Simulation summary

At the DFT (r2SCAN) level, Li₇CrN₄ (P4₂/nmc) shows a net magnetic moment μ of 0.00 μB per atom.
According to DFT (r2SCAN), K₂Co₃S₄ (Fmmm) has a net magnetic moment μ of 0.33 μB per atom.
At the r2SCAN+rVV10 level, CsLiPu₂Se₄ (Cmcm) shows a net magnetic moment μ of 0.00 μB per atom.
According to r2SCAN+U, Sr₃LaMn₂W₂O₁₂ (P2₁) has a net magnetic moment μ of 0.00 μB per atom.
At the r2SCAN+rVV10 level, CrSe3 (P21/c) shows a net magnetic moment μ of 0.00 μB per atom.
At the r2SCAN+U level, RbNpF₅ (C2/c) shows a net magnetic moment μ of 0.00 μB per atom.
At the r2SCAN+U level, Na₂CuO₂ (Immm) shows a net magnetic moment μ of 0.00 μB per atom.
At the DFT (r2SCAN) level, CuP₄O₁₁ (copper(II) ultraphosphate) (P1̄) shows a net magnetic moment μ of 0.06 μB per atom.
According to r2SCAN+U, KNaCuP₂O₇ (P2₁/c) has a net magnetic moment μ of 0.00 μB per atom.
At the DFT (r2SCAN) level, BaCu(SeO₃)₂ (P2₁/c) shows a net magnetic moment μ of 0.10 μB per atom.
At the DFT (r2SCAN) level, MnPd₆Pt₅ (Cmmm) shows a net magnetic moment μ of 0.00 μB per atom.
According to r2SCAN+U, FeV₂O₆ (P4₂nm) has a net magnetic moment μ of 0.00 μB per atom.